First-principles data

Task: estimate the rev-vdW-DF2 result for the band of the C-C stretch of CH bonded to two C and Hf (the lower in wavenumber of 2 such; one mode per cell) at the reacting site after the step O-H* + Hf(MeCp)2Me(OMe) → O-Hf(MeCp)Me(OMe)* + MeCpH on SiO2(101) (α-cristobalite, 4.9 single silanols/nm²) (1.6 nm² cell) (remark: such values missed their lab check in r2SCAN+rVV10; the product may have lower forms).
Answer: harmonic frequency 1349 cm⁻¹